Simulation summary

Formula, Symmetry, System, Theory, Remark, Result
ordered MnS0.5Te0.5, P3m1, -, PET-OMat-S (machine-learned potential), not the ground state, formation energy from the elements -0.26 eV atom⁻¹
ordered GaAs0.25P0.75, P-43m, [110] axis strained uniaxially by +2.4%, GFN1-xTB (tight binding), -, strain energy E_s 3.721 meV per atom; stress along the uniaxial loading direction (positive for tension) 2.154 GPa
BaZrAu4Al4, P4mm, -, optB88-vdW, doubtful: it includes the strain energy of another functional's geometry, formation energy from the elements -0.59 eV atom⁻¹
lutetium niobium selenide LuNbSe6, Pm, at 4 GPa, PBEsol, -, density of states within about 0.2 eV of the Fermi energy 0.251 states/eV per atom
hafnium niobium carbide Hf5NbC6, C2/m, under biaxial strain of -1% in the (001) plane, r2SCAN, -, atomic volume 12.0 Å³/atom
ZnSiN2, P3m1, -, PET-OMat-S (machine-learned potential), -, frequency of the lowest Γ-point optical mode (negative values denote imaginary frequencies) 164.7 cm-1
rock-salt VC, -, at 6 GPa, GFN1-xTB (tight binding), without LO-TO splitting, top zone-centre optical mode 458 cm-1
lead cadmium sulfide Pb3CdS4, R-3m, -, LAK, -, calculated minimum direct energy gap 1.311 eV